DFT results

GGA-PBE gives MnTbSi2 (#63) a cell volume per atom of 17 A^3/atom.
HSEsol gives ScLiK2As2 (#72) a calculated min. direct gap of 1.81 eV and a volumetric mass density of 2.91 g cm⁻³.
In experiments on CrB (Cmcm), the formation enthalpy is -75.4 kJ/mol (orthorhombic). r²SCAN gives orthorhombic CrB a formation energy of -0.4 eV per atom.
HSE predicts that HgAgCsSe2 (#67) has a calculated E_gap of 1.4 eV.
r²SCAN gives elpasolite AlNaK2H6 a formation energy of -0.3 eV per atom.
r2SCAN+rVV10 gives Fe2Ga2S5 (P63/mmc) a volumetric mass density of 4.02 g cm⁻³, a ΔE vs. competing phases of 36 meV atom⁻¹ and a cohesive energy per atom of 4.13 eV per atom.
RPBE predicts that ZrScLiO4 (#26) (compare: mixture) has an E_g (RPBE) of 3.96 eV.
DD-RSH-CAM gives AlLiH4 (#152) a calculated minimum direct energy gap less the fundamental gap with the dielectric-dependent range-separated hybrid DD-RSH-CAM of 0.40 eV.